DFT results

We ran MACE-MPA-0 (machine-learned potential) on La2NiPdMn2Ge4 (C222, No. 21) and found that its polycrystalline shear wave velocity is 2.583 km/s and its Debye temperature from elastic constants is 320.1 K.
We ran DFT (PBEsol) on Cd2InGa3O8 (R-3m, No. 166) and found that its C33 is 302.6 GPa, its C44 is 47.15 GPa, its Poisson's ratio (Voigt–Reuss–Hill average) is 0.348, its longitudinal wave velocity of the polycrystalline aggregate is 5.905 km/s, its polycrystalline shear wave velocity is 2.854 km/s and its Debye temperature from elastic constants is 417.2 K.
We ran PBEsol+DMFT on L21 TaFe2Al (+2.4% (110) biaxial strain) and found that its largest long-lived d-shell local moment in the paramagnetic state is 0.058 μ_B and its largest instantaneous d-shell magnetic moment is 1.642 μ_B.
We ran WC on hexagonal WSi2 (+1.6% [11-20] uniaxial strain) and found that its theoretical band-gap energy is 0.00 eV. When WSi2 (hexagonal, P6222) is measured, the band gap is 0.4 eV (film, thermal gap from intrinsic region above 800 K, metastable phase, sheet resistivity vs temperature).
When TiVPd2Si4 (P4/mmm, No. 123) is calculated with LDA (VWN), the DOS within ~0.2 eV of EF is 0.633 states/eV per atom.
When InGaP2 (Cmmm, No. 65) is calculated with GFN1-xTB (tight binding), the mixing enthalpy with respect to P42/mnm GaP and P42/mnm InP is -127.9 meV atom⁻¹.
We ran r2SCAN meta-GGA on LiLa2CuO2S2 (P-4m2, No. 115) (+0.8% (100) biaxial strain) and found that its atomic volume is 17.3 Å^3/atom.
We ran PBEsol+SOC on Zr3MnO (Pm-3m) and found that its DOS within ~0.2 eV of EF is 0.927 states/eV per atom, its maximum atom-resolved spin moment is 3.354 μ_B and its magnitude of the largest atomic orbital magnetic moment is 0.007 μ_B.
When Ta2GeC (P6_3/mmc, No. 194) is calculated with DFT (PBEsol), the lowest optical-branch frequency at the BZ center (negative for an imaginary mode) is 77.68 cm⁻¹, the e-ph resistivity at room temperature (I ∥ ab) is 16.75 uOhm cm, the c-axis electron-phonon resistivity at room temperature is 15.43 uOhm cm, the electron-phonon coupling strength λ is 0.378 and the mean free path le of conduction electrons at room temperature is 9.077 nm.
When LaSn2 (I4_1/amd, No. 141) is calculated with DFT (PBEsol), the DOS within ~0.2 eV of EF is 0.488 states/eV per atom.
When Na4AgCl5 (R-3m) is calculated with r2SCAN+D3(BJ)-ATM, the lowest optical-branch frequency at the BZ center (negative for an imaginary mode) is 49.34 cm⁻¹, the average ε∞ is 2.730, the direction-averaged n(0) is 1.652 and the double refraction (ne − no) is -0.032.
We ran mTASK on B4PAsSb2 (Pmm2, No. 25) (at 2 GPa) and found that its theoretical band-gap energy is 0.39 eV.